Calculations on BaSrAgB2S6 (space group Cm) with r2SCAN+D3(BJ) yield a volume of 22.0 Å³ per atom.

With r²SCAN, we obtain for Cl substituting for Se (next to 3 Cd and 1 Hg) in Cd4Hg3S5Se2 (space group Cm) (1 in 6) a calculated gap between filled and empty levels of 0.000 eV.

Calculations on the Pd7Ag6 (10-11) surface (space group R-3m) (4.4 Å thick film) with HSE12s yield a calculated band gap of 0.00 eV.

Calculations on Zr3Ti2N5 (space group Immm) with HSE12s yield a density of states within about 0.2 eV of the Fermi level of 0.302 states/eV per atom.

Calculations on Ti3RhPt2 (space group P4/mmm) with PET-OMAD-S (machine-learned potential) yield a shear modulus (Hill average) of 64.70 GPa, a Young's modulus (Hill average) of 174.4 GPa, an elastic constant C11 of 287.3 GPa, an elastic constant C12 of 116.8 GPa, an elastic constant C13 of 152.3 GPa and an elastic constant C33 of 304.6 GPa.

Calculations on Ni substituting for Si in BaCo2Si2 (space group I4/mmm) (1 in 10) with r²SCAN yield a density of states within about 0.4 eV of the Fermi level of 0.734 states/eV per atom.

Calculations on the β-Sr2GeN2 (110) surface (4.8 Å thick film) with HSE yield a calculated band gap of 1.73 eV.

Calculations on Ba_Sr^0 (12-fold site) in BaSr2Zn (space group P4mm) (relative to the pure elements, supercell of 32 atoms) with r²SCAN yield a formation energy of 0.07 eV.

With GGA-PBEsol, we obtain for V2Mn4GeSi (space group P4/mmm) a lattice constant a of 3.991 Å and a lattice constant c of 5.647 Å.

Calculations on the (10-11) surface of V2WMo2 (space group R-3m) (3.6 Å film) with GGA-PBEsol yield a work function of 3.84 eV.

With DFT-LDA, we obtain for W substituting for Zr in Zr (space group Fm-3m) (1 in 27) (remark: doubtful: it includes the strain energy of another functional's geometry) a substitution energy of 1.28 eV.

With GGA-PBEsol, we obtain for a (10-10)-cut slab of Zr2CoGa3 (thickness t ≈ 9 Å (ordered-cell indices), Al substitution at the outermost Ga sites) a work function of 3.77 eV.

With PBEsol+D3(BJ), we obtain for Sn_Si^0 (4-fold site) in Sn3GeSi2N8 (space group R3m) (relative to the pure elements, supercell of 28 atoms) (remark: doubtful: it includes the strain energy of another functional's geometry) a formation energy of 2.34 eV.

Calculations on SrMnF6 (space group R-3m) with AM05 yield a largest spin moment on one atom of 2.362 μB.

Calculations on ScNi2Ge3 (space group I4/mmm) with GGA-PBEsol (remark: without LO-TO splitting) yield a highest zone-center phonon of 321 cm⁻¹.

Calculations on Be_Mg in RbNaMg2Bi2 (space group P4mm) (1 of 8 replaced) with MGGAC yield a calculated widest gap near the Fermi level of 1.250 eV and a calculated gap between filled and empty levels of 1.250 eV.